At the rSCAN level, cubic FeRuScTi (F-43m) (same cell size and shape as ScZrRuFe) (remark: doubtful) shows an electronic density of states near the Fermi level (within about 0.2 eV) of 1.061 states/eV per atom, an average vF of 2.872 10⁵ m/s, a DOS spin polarization near EF of -60.65 % and a highest spin magnetic moment among all atomic sites of 2.395 μB.